Simulation summary

bare Cu(111) surface relative to amorphous HfO2 with 6.7 OH nm⁻², initial uptake of methoxo(methyl)bis(methylcyclopentadienyl)hafnium after the inhibitor butylphosphonic acid (100 Pa; a full layer wherever it stays), precursor supplied at 10 Pa; transition-state theory on r2SCAN+rVV10 (no better than guessing on published processes) (remark: this method missed its lab check on sticking probabilities; first steps on ideal surfaces, not a film's selectivity; one patch of a glass that a learned potential made; the limits are for a further step that takes 1 s or no time; this approach missed its lab check on selectivity; uptake on Cu(111) is rough; uptake on HfO2 is rough); lower bound on log10 of the ratio of uptake rates, Cu(111) to HfO2, at 150 °C: -39.8; lower bound on log10 of the ratio of uptake rates, Cu(111) to HfO2, at 250 °C: -34.6; lower bound on log10 of the ratio of uptake rates, Cu(111) to HfO2, at 350 °C: -31.1; upper limit of log10(R_Cu(111)/R_HfO2) for uptake at 150 °C: -32.1; upper limit of log10(R_Cu(111)/R_HfO2) for uptake at 250 °C: -25.9; upper limit of log10(R_Cu(111)/R_HfO2) for uptake at 350 °C: -21.7